First-principles data

PET-OMAD-S (machine-learned potential) gives Ta₂VSi₂ (P4/mbm) a formation energy of -0.62 eV per atom.

optPBE-vdW predicts that Ag₂HgGeSe₃Te (Cm) has a formation energy of -0.13 eV per atom.

OFR2 gives MoP (P6̄m2) (remark: doubtful: it includes the strain energy of another functional's geometry) a formation energy of -0.67 eV per atom.

r²SCAN gives PdPt7In4 (P-1) a formation energy of -0.50 eV per atom.

RPA@r2SCAN gives CsPbIrH₆ (P3m1) a formation energy of -0.10 eV per atom.

HSE06+D3(BJ) predicts that InHSe (P1̄) has a formation energy of -0.37 eV per atom.

PET-OMat-S (machine-learned potential) gives BaAg₂Al₃ (P6/mmm) a formation energy of -0.23 eV per atom.

DFT-LDA predicts that BaPtO₃ (Cmcm) (remark: doubtful: it includes the strain energy of another functional's geometry) has a formation energy of -1.76 eV per atom.

DFT-LDA gives BaSrGaGe (Amm2) a formation energy of -0.57 eV per atom.

r²SCAN gives Sn₃Pb₃Si₄Ge₂ (Cm) a formation energy of 0.20 eV per atom.

r2SCAN-L predicts that MgCdZnO₃ (P6₃mc) (remark: doubtful: it includes the strain energy of another functional's geometry) has a formation energy of -1.81 eV per atom.

GGA-PBEsol gives Cd₆Se₂TeS₃ (P1) a formation energy of -0.56 eV per atom.

HSE gives V₄LiCuC₂ (P6̄m2) (remark: doubtful: it includes the strain energy of another functional's geometry) a formation energy of -0.25 eV per atom.

DFT-LDA gives LiZnPtSn (F4̄3m) a formation energy of -0.54 eV per atom.

GGA-PBEsol gives BaMgZn2 (Amm2) a formation energy of -0.08 eV per atom.

GGA-PBEsol gives Sr₃CoO₆ (C2/m) a formation energy of -1.97 eV per atom.

TPSS gives CsTaOBrCl3 (P1) (remark: doubtful: it includes the strain energy of another functional's geometry) a formation energy of -1.81 eV per atom.

PET-OMAD-S (machine-learned potential) gives In₄P₂AsSb (I4̄) a formation energy of -0.15 eV per atom.

rVV10 predicts that PSe₂S₃F (P1) has a formation energy of -0.42 eV per atom.

MACE-MPA-0 (machine-learned potential) gives Sr₂AuCu (R3m) a formation energy of -0.41 eV per atom.

GGA-PBEsol gives ScAsSe3 (P21/m) a formation energy of -0.89 eV per atom.

RPA@r2SCAN predicts that BiPS₂I₂ (Pm) has a formation energy of -0.31 eV per atom.

DFT-LDA predicts that W5MoN6 (P3m1) has a formation energy of -0.65 eV per atom.

HSE gives MgZrAuZn (F4̄3m) a formation energy of -0.44 eV per atom.